Crystal	Space group	Case	Theory	Remark	Result
corundum-type gallia	-	point defect P_Ga, defect charge of +2	HSE06	-	distance between P and its 3 nearest O neighbours 1.68 angstrom; force constant k of the P–O stretch (3 nearest O atoms) 8.4 eV/Å²; phosphorus–oxygen separation for the 4th to 6th closest neighbouring oxygen atoms 1.82 angstrom; P–O stretching force constant for the 4th to 6th nearest O atoms -0.4 eV/Å²
indium gallium zinc oxide	R3m, No. 160	point defect P_In, ordered host, defect in charge state +2	PBEsol	its small supercell probably lowers the symmetry	distance between P and its 2 nearest O neighbours 1.78 angstrom; force constant k of the P–O stretch (2 nearest O atoms) 1.6 eV/Å²; d(P–O) for the 3rd–4th nearest O atoms 1.79 angstrom; radial force constant per pair for the 3rd to 4th shortest P–O distances 1.3 eV/Å²; d(P–O) for the 5th nearest O atom 1.80 angstrom; spring constant along the line from phosphorus to the 5th closest oxygen atom 0.8 eV/Å²
alpha-aluminium oxide	R-3c, No. 167	point defect Pᵢ, defect charge of +3	PBEsol	-	distance between P and its 3 nearest O neighbours 1.61 angstrom; force constant k of the P–O stretch (3 nearest O atoms) 22.7 eV/Å²; nearest-neighbor P–Al distance 2.24 angstrom; spring constant for stretching between phosphorus and the closest aluminum atom 14.9 eV/Å²
rutile stannic oxide	-	point defect P_Sn, defect charge of +1	r²SCAN	-	distance between P and its 4 nearest O neighbours 1.76 angstrom; force constant k of the P–O stretch (4 nearest O atoms) 1.3 eV/Å²; phosphorus–oxygen separation for the 5th to 6th closest neighbouring oxygen atoms 1.82 angstrom; P–O stretching force constant for the 5th to 6th nearest O atoms -2.2 eV/Å²